Simulation summary

## vacuum-separated ZrO2 (100) slab containing 7 cation planes and constructed from the antipolar orthorhombic structure (space group Pbca), indexed on a 10.1 × 5.3 × 5.1 Å cell, bare
one-shot HSE06 on r²SCAN+rVV10 orbitals and geometries results
remark: this method missed its lab check; the k-mesh can miss a band edge
bulk-referenced IP of the surface with the higher vacuum energy: 8.56 eV
depth of the bulk valence band maximum below the lower of the two surface vacuum levels: 8.45 eV